Calculated properties

[r²SCAN] excess carbon atom in a-Ru50Ta50, in one cell, at the highest saddle of the easiest endless path, with nearby atoms Ru 1.92, Ru 2.05, Ta 2.07, Ta 2.16 Å away (remark: a learned potential made the glass): imaginary vibrational frequency of C in the fixed host (lowest of three modes) = 229 cm⁻¹, C vibrational frequency (host atoms fixed, middle of three modes) = 626 cm-1, vibrational frequency ν_max of C (highest of 3 modes, fixed host) = 823 cm-1